PBEsol gives the (010) surface of HfTiN (Cmmm) (7.5 Å film) a work function of 3.6 eV.
HSE06@PBE gives an ultrathin sheet of 3R-MoSe2 (R3m) (4 layers thick) (remark: doubtful) an IP of 5.0 eV.
PBEsol+D3(BJ) predicts that a (110)-oriented ZB InP surface (8.3 Å thin film) has an IP of 5.2 eV. In experiments on it, the ionisation energy is 5.68 eV (single crystal, (110) face, photoelectric threshold).
PBEsol gives a zinc dopant on a cadmium site in rhombohedral MgCdSn2O6 (R3) (1 in every 4 substituted) an energy of substitution of -0.4 eV.
revPBE gives a neutral missing gold atom in trigonal Pd3AuSn2 (P-3m1) (36 atoms per supercell) a N(E) within ~0.4 eV of E_F of 0.355 states/eV per atom.
LDA predicts that a (10-10)-oriented hexagonal ordered Mg0.5Zn0.5Se surface (P63mc) (7.2 Å thin film) has a CBM depth below vacuum of 4.4 eV.
PBE+D3(BJ) gives a (11-20)-oriented rhombohedral NaSbTe2 surface (R-3m) (10.9 Å thin film) (remark: doubtful: it includes the strain energy of another functional's geometry) a γ_surf of 0.6 J/m².
PBEsol predicts that the (0001) surface of quartz (SiO2) (P3221) (5.4 Å thin film) has an average nearest-neighbor distance of 1.575 Å, a film thickness measured between the outermost atomic centers of 4.472 Å and a minimum distance between any two atoms of 1.520 Å.
LDA gives a germanium dopant on a silicon site (next to 3 Co and 6 Ti) in hexagonal TiCoSi (P-62m) (11.1% Ge substitution) a N(E) within ~0.4 eV of E_F of 0.761 states/eV per atom, a total spin moment m_s of the cell of 0.001 Bohr magnetons and a maximum local spin moment of 0.000 Bohr magnetons.
PBE predicts that monoclinic CsK3Hg4Sb4 (P2/m) has an a-axis length of 8.503 Å, a lattice parameter b of 4.908 Å, a unit-cell parameter c of 10.87 Å and a lattice angle β of the conventional cell of 90.21 °.
PBE predicts that a (100)-oriented orthorhombic Ti2CoNiSi2 surface (Pmn21) (5.5 Å thin film) has a N(E) within ~0.2 eV of E_F of 1.024 states/eV per atom.
SevenNet-l3i5 (machine-learned potential) predicts that Ge3Sn3Si2 (Cm) has a formation energy from the elements of 0.1 eV atom⁻¹.
PBEsol predicts that a bromine dopant on a tellurium site (next to 3 Sb and 3 Te) in rhombohedral GeSb2Te4 (R-3m) (1 in every 16 substituted) has an a-axis length of 4.245 Å, a unit-cell parameter c of 38.87 Å, a doped-site bond distance d_avg, averaged over the 6 nearest neighbours of 3.265 Å and a relative change in volume per atom of 0.108 %.
PBEsol gives a (001)-oriented orthorhombic Pd2Ga surface (Pnma) (11.7 Å thin film) an average nearest-neighbor distance of 2.521 Å, a film thickness measured between the outermost atomic centers of 10.37 Å and a minimum distance between any two atoms of 2.435 Å.
PBE+rVV10L gives orthorhombic Sc4AlInN6 (Cmmm) (remark: doubtful) a harmonic mean of the directional hole effective masses of 0.358 m_e.
LDA predicts that a (10-10)-oriented trigonal RbFeMo2O8 surface (P-3m1) (4.9 Å thin film) has a maximum local spin moment of 0.570 Bohr magnetons.
HSE06@PBE gives trigonal CsKRb2Zr2F12 (P3m1) a computed VBM–CBM gap of 9.5 eV.
PBE gives a neutral missing arsenic atom (site 1 of 2) in monoclinic ordered AlAs0.5Sb0.5 (Cm) (32 atoms per supercell) (remark: doubtful) a total spin moment m_s of the cell of 0.333 Bohr magnetons and a maximum local spin moment of 0.020 Bohr magnetons.
MACE-MPA-0+D3(BJ) (machine-learned potential) gives monoclinic Sr2ZrSnO6 (C2/m) a G_VRH of 75.73 GPa, a modulus of elasticity (Hill average) of 194.8 GPa, a frequency of the highest optical mode at Γ in the computed cell of 737.5 1/cm and an excess enthalpy over a mechanical mixture of Imma SrSnO3 and Imma SrZrO3 of -15.96 meV atom⁻¹.
PET-OMat-S (machine-learned potential) predicts that the (010) surface of In5P2AsSb2 (Cm) (8.7 Å film) has a γ_surf of 0.4 J/m².
LDA predicts that diamond cubic Si (Fd-3m) has a computed max. energy gap near E_F of 0.476 eV and a computed highest occupied to lowest unoccupied eigenvalue gap of 0.476 eV. In experiments on Si (Fd-3m), the band gap is 1.11 eV (cubic).
PBE+D3(BJ) predicts that a (111) film of LuGa3 (about 10 Å thick, with In for the outermost Ga) (remark: doubtful) has a N(E) within ~0.2 eV of E_F of 0.468 states/eV per atom.
PBE gives a (110)-oriented fluorite-type PtAl2 surface (Fm-3m) (8.4 Å thin film) a work function of 4.5 eV.
PBE gives cubic ordered Mg0.75Zn0.25Se (P-43m) a V/N of 26 Å^3/atom.